Calculated properties

Within PBEsol, SnCs2Br5Cl in I4mm, #107 is found to have a Voigt–Reuss–Hill shear modulus of 6.20 GPa, a modulus of elasticity (Hill average) of 15.67 GPa, a maximum zone-centre phonon frequency ω_max of the modelled cell of 268.9 cm⁻¹, an excess enthalpy over a mechanical mixture of Fm-3m Cs2SnCl6 and Fm-3m Cs2SnBr6 of 2.128 meV atom⁻¹, a polycrystalline Poisson's ratio ν (Hill average) of 0.264 and an aggregate compressional wave velocity VP of 2.099 km/s.